Simulation summary

[r2SCAN] Os2NiO6 (space group P-31c, trigonal): magnetic moment = 0.22 μ_B/atom